Simulation summary

an As dangling bond (backed by one As, one Ga and one In) near the interface of Al2O3 on As-terminated In0.5Ga0.5As(001), 1.4 Å into the In0.5Ga0.5As from interface 2, the lower As-terminated (001) face of In0.5Ga0.5As against Al2O3, total charge 0, reaction: among the atoms of As-H + HF, a step that breaks As-H, As-H and Al-F and forms As-F and H-H / r2SCAN meta-GGA (remark: one path at one site in one model; a more direct path may be much lower; more than one step, with one saddle converged; not checked against measurements) / forward barrier: 2.18 eV
interstitial N₂ molecule in a-GaZnO with Ga:Zn = 1:5 / HSE06 (relaxed in HSE06) (remark: a learned potential made the glass; not checked against measurements; a lower hop is often missed; one hop doesn't show how mobile it is) / standard deviation over sites beside voids of the lowest single-hop barrier (charge 0, N2 moves to another place): 0.54 eV